Task: estimate the PBEsol result for Ba2ScAlO5 (Imma).
Answer: compression modulus 118 GPa